Simulation summary

Compound; System; Method; Remark; Result
methylated amorphous SiO2 as a model for SiOCH, with 2.8 Si–CH3 nm⁻² and 1.4 OH nm⁻²; "reaction O-H* + HfCl4 → O-HfCl3* + HCl at a full inhibitor layer of acetic acid (bound by AcOH + OH* → C2H3O2* + H2O; 0.7 per nm²), 1.45 nm² cell, gas at 10 Pa"; transition-state theory on ωB97M-V//r2SCAN+rVV10; "not checked against measurements; one patch of a glass that a learned potential made; the slab may have a lower form; with estimated vibrations"; "Arrhenius activation energy for reaction from the adsorbed state (250 °C) 1.32 eV; base-10 logarithm of the unimolecular rate constant from the adsorbed state in s⁻¹ at 250 °C 0.4; log kb (base 10, backward reaction, s⁻¹) at 250 °C 9.0; kB T² d ln k_des/dT for the gaseous product at 250 °C 0.15 eV; lg(k_des/s⁻¹) for gaseous product desorption, T = 250 °C 12.5; log10 of the probability of reaction per gas-surface collision at 250 °C -6.6"
clean ruthenium (0001) surface; "reaction MoCl5 → MoCl4* + Cl* at a full inhibitor layer of (dimethylamino)trimethylsilane (bound by SiMe3(NMe2) → SiC5H14N* + ½ H2; 1.9 per nm²), 1.57 nm² cell, gas at 10 Pa"; transition-state theory on r2SCAN+rVV10; "not checked against measurements; the inhibitors move aside, over an unknown barrier; with estimated vibrations"; "Arrhenius activation energy for reaction from the adsorbed state (400 °C) 0.16 eV; log10 of the pre-exponential factor for the reaction from the adsorbed state in s⁻¹ at 400 °C 13.2; base-10 logarithm of the unimolecular rate constant from the adsorbed state in s⁻¹ at 400 °C 12.0; log kb (base 10, backward reaction, s⁻¹) at 400 °C 9.3; log10 of the forward rate per site in s⁻¹ at 400 °C, ignoring the reverse reaction 4.1"